Computed values

shandite-type Pd₃Pb₂Se₂, r2SCAN structure
functional: r²SCAN + SOC
mean Fermi velocity: 3.36 ×10⁵ m/s